Computed values

Mg1 Zr3 (#25) was studied in HSE, where its theoretical VBM–CBM gap equals 0.00 eV.